Calculated properties

At the HSE06 level, a neutral Sn vacancy in Ni3InSnSe2 (R-3m) (28-atom cell) shows an electronic density of states near the Fermi level (within about 0.4 eV) of 0.342 states/eV per atom. According to HSE06, a neutral C interstitial defect in Hf3 N7 Zr4 (C2/m) (42 atoms per supercell, pure elements as reference) (remark: doubtful: it includes the strain energy of another functional's geometry) has a formation enthalpy of 3.89 eV. According to PET-MAD-S 1.6 (machine-learned potential), a neutral Se-on-Cd antisite in pyrite-type CdSe₂ (Se-rich environment, 24 atoms per supercell) has a formation enthalpy of 1.83 eV. According to r2SCAN, Ca1 Ge1 P1 Pd1 Rh1 (C2) has a ρ_calc of 6.835 g/cm³, an average nearest-neighbour interatomic distance of 2.549 angstrom, a mean Rh–neighbor distance (4 nearest neighbors) of 2.453 angstrom and a mean Pd–neighbor distance (4 nearest neighbors) of 2.453 angstrom. According to r2SCAN, Cu1 Ge2 Hf1(101) surface (P4/nmm) (t_film = 3.5 Å) has an average nearest-neighbour interatomic distance of 2.454 angstrom, a height difference between the highest and lowest nuclei in the film of 2.702 angstrom and a minimum interatomic distance of 2.324 angstrom. According to HSE06, the (11-20) surface of V2S3 (R-3c) (5.6 Å film) (remark: doubtful: it includes the strain energy of another functional's geometry) has a γ_surf of 0.66 J/m2. According to r2SCAN, a neutral As-on-Ga antisite in GaAl3As3Sb (Pmm2) (32-atom cell, from the pure elements) has a formation enthalpy of 2.22 eV. According to PBEsol, Pt substituting for Al (next to 6 Al and 8 Ru) in Al3 Ru2 (I4/mmm) (sublattice concentration 1/15) has an electronic density of states near the Fermi level (within about 0.4 eV) of 0.281 states/eV per atom. According to vdW-DF-C09, Ti1 V3 (Cmcm) has an electronic density of states near the Fermi level (within about 0.2 eV) of 1.659 states/eV per atom. According to PBEsol, Co1 Ir1 Mo2 (P4/mmm) has an elastic stiffness c13 of 218.6 GPa, an elastic stiffness c33 of 487.6 GPa, an elastic stiffness c44 of 201.9 GPa, a Hill-averaged Poisson ratio of 0.276, a longitudinal wave speed c_L in a polycrystal of 6.224 km s⁻¹ and a polycrystalline transverse sound velocity of 3.464 km s⁻¹. At the r2SCAN level, Mg substituting for Ca in CaIrAl4Si2 (P4/mmm) (1 in 4) shows an a-axis length of 4.116 angstrom, a c lattice constant of 8.419 angstrom, an average distance from the dopant site to its 16 nearest neighbors of 3.280 angstrom and a change in cell volume per atom of -0.700 %. According to PBEsol, Ga substituting for N in B1 C4 Cu1 N4 (P4̄3m) (sublattice concentration 1/16) has a substitution energy of 4.52 eV. According to PBEsol, As1 C1 Sb2 Zr4(112̄0) surface (P3̄m1) (t_film = 9.0 Å) has a γ_surf of 1.53 J/m2. At the HISS level, the (10-10) surface of Cr2Mn (P-3m1) (10.2 Å film) shows a theoretical band gap E_g of 0.00 eV. At the HSE06 level, Zr substituting for Y (18-fold site) in Cu5 Pd5 Y2 (Pmmm) (sublattice concentration 1/4) (remark: doubtful: it includes the strain energy of another functional's geometry) shows a substitution energy of 1.56 eV. According to LAK, C15 ZrMo₂ has an electronic density of states near the Fermi level (within about 0.4 eV) of 0.544 states/eV per atom. According to r2SCAN+D4, Se substituting for I (2-fold site) in I4 Po1 (P1̄) (sublattice concentration 1/24) has a theoretical maximum gap around the Fermi energy of 0.958 eV and a theoretical energy gap between occupied and unoccupied states of 0.719 eV. According to SevenNet-0 (machine-learned potential), CsKSSe (P3m1) has a V/N of 38.2 Å³/atom. At the r2SCAN+D3(BJ) level, δ′-NbN (P6₃/mmc) shows an electronic density of states near the Fermi level (within about 0.4 eV) of 0.191 states/eV per atom. At the HSE06 level, I6 Mn1 Sb1 Tl1(112̄0) surface (P312) (t_film = 15.0 Å) shows an IP of 6.61 eV. According to MS-PBEl, ZrPtSSe3 (Cm) (remark: doubtful: it includes the strain energy of another functional's geometry) has a formation energy from the elements of -0.81 eV per atom. According to HSE06, CaMgNi3O8 (Cm) has an alloy formation enthalpy from the C2/m parent compounds Ca₂Ni₃O₈ and Mg₂Ni₃O₈ of 21.91 meV atom⁻¹. According to vdW-DF-cx, Cd2 S2 Te3 Zn3(112̄0) surface (R3m) (t_film = 6.3 Å) has an electron affinity (EA) of 3.62 eV. According to r2SCAN+rVV10, B2 La1 N1 Rh2 (I4/mmm) has a formation energy from the elements of -1.08 eV per atom. At the r2SCAN level, Au2Cu13 (P-1) shows an a-axis length of 5.765 angstrom, a cell length b of 5.824 angstrom and a c lattice constant of 6.373 angstrom. According to HSE06, Cl substituting for S (2-fold site) in As1 K1 S3 (P1) (sublattice concentration 1/18) has a theoretical maximum gap around the Fermi energy of 1.803 eV, a theoretical energy gap between occupied and unoccupied states of 1.036 eV, a net spin magnetisation per cell of 1 Bohr magnetons and a maximum local spin moment of 0.230 Bohr magnetons. According to HSE06, Nb1 Ta1 Zn6 (Pmm2) has a theoretical band gap E_g of 0.00 eV. According to SOGGA11, Y substituting for Ba in Ba1 O2 Rb2 (C2/m) (sublattice concentration 1/7) (remark: doubtful) has a net spin magnetisation per cell of 0.000 Bohr magnetons and a maximum local spin moment of 0.000 Bohr magnetons. At the r2SCAN+SOC level, Au2 Ga4 Sc3(001) surface (C2/m) (t_film = 14.6 Å) shows an electronic density of states near the Fermi level (within about 0.2 eV) of 0.427 states/eV per atom. At the r2SCAN level, Hg substituting for Zn in BaCaZnS3 (Cmcm) (1 in 6) shows a substitution energy of 1.58 eV. At the r2SCAN+rVV10 level, Bi1 Ca2 O1 Sb1 Sr2(100) surface (I4mm) (t_film = 4.8 Å) shows a theoretical smallest valence-to-conduction band gap at the same k-point of 0.682 eV. According to LDA, Mn substituting for Cr in Cr4 Mo1 Pt1 (F4̄3m) (sublattice concentration 1/16) (remark: doubtful: it includes the strain energy of another functional's geometry) has a substitution energy of -0.28 eV.